DFT results

CsPt2Se3 [R-3m] by DD-r2SCANH with spin-orbit coupling => excess of the least direct gap over the band gap by DD-r2SCANH 0.00 eV